{"formula": "TiN(100) (clean surface)", "case": "reaction SiH3(NSi2H6) → SiH3* + NSi2H6* at a full inhibitor layer of butanethiol (bound by BuSH → C4H9S* + ½ H2; 5.6 per nm²), surface cell area 1.78 nm², p = 10 Pa", "xc": "transition-state theory on r2SCAN+rVV10", "remark": "not checked against measurements; from a constrained structure, not a true saddle; the final products' energy is unknown; the inhibitors move aside, over an unknown barrier; the reference layer relaxed to a lower form; with estimated vibrations", "log10 of the net rate per site in s⁻¹ at 150 °C, ignoring competing reactions": -55.3, "log10 of the net rate per site in s⁻¹ at 250 °C, ignoring competing reactions": -45.4, "log10 of the net rate per site in s⁻¹ at 350 °C, ignoring competing reactions": -38.7}
{"formula": "amorphous HfO2 surface bearing 6.7 OH groups per nm²", "case": "reaction O-H* + Y(MeCp)3 → O-Y(MeCp)2* + MeCpH (Y(MeCp)3 = tris(methylcyclopentadienyl)yttrium) at a full inhibitor layer of (dimethylamino)trimethylsilane (bound by SiMe3(NMe2) + H* → SiC3H9* + C2H7N; 2.5 per nm²), less one molecule per cell,, surface cell area 1.19 nm², p = 10 Pa", "xc": "transition-state theory on ωB97M-V//r2SCAN+rVV10", "remark": "not checked against measurements; one patch of a glass that a learned potential made; with estimated vibrations", "log10 of the net rate per site in s⁻¹ at 150 °C, ignoring competing reactions": -6.9, "log10 of the net rate per site in s⁻¹ at 250 °C, ignoring competing reactions": -6.0, "log10 of the net rate per site in s⁻¹ at 350 °C, ignoring competing reactions": -5.6}
{"formula": "clean (0001) facet of Ru", "case": "reaction Si(NCO)4 → Si(NCO)3* + NCO* at a full inhibitor layer of (dimethylamino)trimethylsilane (bound by SiMe3(NMe2) → SiC5H14N* + ½ H2; 1.9 per nm²), less one molecule per cell,, 1.57 nm² surface unit cell", "xc": "r2SCAN+rVV10", "remark": "not checked against measurements; an unconfirmed saddle", "energy of the transition state with respect to the separated reactants [eV]": -2.11, "activation energy E_a referenced to the adsorbed state [eV]": 1.52, "increase in TS energy caused by the inhibitor, relative to the uninhibited surface, each at its best site [eV]": -0.24}
{"formula": "clean (111) facet of Cu", "case": "reaction Ru(tmm)(CO)3 → Ru(tmm)(CO)2* + CO* (Ru(tmm)(CO)3 = tricarbonyl(trimethylenemethane)ruthenium) at a full inhibitor layer of methanethiol (bound by MeSH → CH3S* + ½ H2; 6.1 per nm²), less one molecule per cell,, surface cell area 1.48 nm², p = 10 Pa", "xc": "transition-state theory on optB88-vdW//r2SCAN+rVV10", "remark": "not checked against measurements; a spectator ligand has slipped on or left its metal; an unconfirmed saddle; the inhibitors move aside, over an unknown barrier; the top may be a constrained point on the way into the layer; with estimated vibrations", "log10(k/s⁻¹) from the adsorbed state at 250 °C": -7.5}
{"formula": "amorphous MoO3 with an OH density of 4.1 nm⁻², as a model of native Mo oxide", "case": "tetrakis(dimethylamido)hafnium adsorbed on a full inhibitor layer of butylphosphonic acid (bound by BuPO3H2 + OH* → PC4H10O3* + H2O; 3.4 per nm²), less one molecule per cell,, 1.46 nm² surface unit cell", "xc": "optB88-vdW//r2SCAN+rVV10", "remark": "not checked against measurements; its electronic state is in doubt; may be too low, as electrons probably enter the slab's coarsely sampled conduction band; one patch of a glass that a learned potential made; the reference layer relaxed to a lower form", "molecular adsorption energy (negative if bound) [eV]": -2.08}
{"formula": "bare Mo(110)", "case": "reaction MoCl5 → MoCl4* + Cl* at a full inhibitor layer of 1,3-diisopropylimidazol-2-ylidene (bound by IiPr → C9H15N2* + ½ H2; 2.0 per nm²), 1.54 nm² cell, gas at 10 Pa", "xc": "transition-state theory on r2SCAN+rVV10", "remark": "not checked against measurements; each molecule is taken to wait as the bound ion; from a constrained structure, not a true saddle; the adsorbed precursor is ionized, so this holds only at about one per cell; the product can fall back, so it assumes a further step that takes 1 s; the reference layer relaxed to a lower form; with estimated vibrations", "log10 of the net rate per site in s⁻¹ at 250 °C, ignoring competing reactions": 1.8, "log10 of the net rate per site in s⁻¹ at 400 °C, ignoring competing reactions": 1.1, "log10 of the net rate per site in s⁻¹ at 550 °C, ignoring competing reactions": 0.7}
{"formula": "wurtzite CoO(0001) with 5.7 bridging OH per nm² (a model of cobalt's native oxide)", "case": "reaction [C6H6N]* + Ru(EtCp)2 → EtCp* + [C6H6N]Ru(EtCp) (Ru(EtCp)2 = bis(ethylcyclopentadienyl)ruthenium) at a full inhibitor layer of aniline (bound by aniline + OH* → C6H6N* + H2O; 3.6 per nm²), less one molecule per cell,, 1.40 nm² cell", "xc": "HSE06-D3(BJ)//r2SCAN+rVV10", "remark": "not checked against measurements", "ΔE, separated reactants → separated products [eV]": 2.96}
{"formula": "amorphous SiO2 with 4.1 OH per nm²", "case": "bis(cyclopentadienyl)nickel adsorbed, 1.45 nm² cell", "xc": "r2SCAN+rVV10", "remark": "one patch of a glass that a learned potential made; the slab has a lower form", "minimum C(molecule)–H(surface) distance [Å]": 2.17, "Bader charge of the adsorbate [e]": 0.05}
{"formula": "clean (110) facet of W", "case": "reaction [C5H14NSi]* + Al(iBu)3 → iBu* + [C5H14NSi]Al(iBu)2* (Al(iBu)3 = triisobutylaluminium) at a full inhibitor layer of (dimethylamino)trimethylsilane (bound by SiMe3(NMe2) → SiC5H14N* + ½ H2; 2.0 per nm²), 1.48 nm² surface unit cell", "xc": "r2SCAN+rVV10", "remark": "not checked against measurements", "energy of the transition state with respect to the separated reactants [eV]": 1.91, "activation energy E_a referenced to the adsorbed state [eV]": 2.75, "reaction energy with the products still adsorbed, referenced to the separated reactants [eV]": 0.57}
{"formula": "a-Si3N4 with 4.3 NH2/nm² and 4.3 NH/nm²", "case": "reaction [C7H5O2]* + Hf(NMe2)4 → NMe2* + [C7H5O2]Hf(NMe2)3 (Hf(NMe2)4 = tetrakis(dimethylamido)hafnium) at a full inhibitor layer of benzoic acid (bound by PhCOOH + NH2* → C7H5O2* + NH3; 4.3 per nm²), less one molecule per cell,, 1.16 nm² surface unit cell", "xc": "r2SCAN+rVV10", "remark": "not checked against measurements; from a constrained structure, not a true saddle; its edge-sharing tetrahedra may be unusually reactive; one patch of a glass that a learned potential made; the slab has a lower form", "energy of the transition state with respect to the separated reactants [eV]": 3.57, "activation energy E_a referenced to the adsorbed state [eV]": 4.29}
{"formula": "bare C54-TiSi2(001)", "case": "reaction Hf(NMe2)4 → C8H23HfN4* + H* (by C-H scission; Hf(NMe2)4 = tetrakis(dimethylamido)hafnium) at a full inhibitor layer of acetylacetone (enol) (bound by Hacac → C5H7O2* + H*; 2.6 per nm²), 1.57 nm² cell, gas at 10 Pa", "xc": "transition-state theory on rev-vdW-DF2//r2SCAN+rVV10", "remark": "not checked against measurements; other bonds change too; the slab has a lower form; with estimated vibrations", "log10 of the reverse rate constant in s⁻¹ at 250 °C": -0.2}
{"formula": "Si0.5Ge0.5(100)-(2×1):Cl (1 Cl per dimer atom)", "case": "reaction Si3H8 → SiH(SiH3)2* + H*, surface cell area 1.22 nm², p = 10 Pa", "xc": "transition-state theory on r2SCAN+rVV10", "remark": "this method missed its lab check on sticking probabilities; one random arrangement of the alloy; the product can fall back, so it assumes a further step that takes 1 s; with estimated vibrations", "log10 of the net rate per site in s⁻¹ at 150 °C, ignoring competing reactions": -18.0, "log10 of the net rate per site in s⁻¹ at 250 °C, ignoring competing reactions": -16.2, "log10 of the net rate per site in s⁻¹ at 350 °C, ignoring competing reactions": -15.9, "log10 of the net rate per site in s⁻¹ at 450 °C, ignoring competing reactions": -15.7}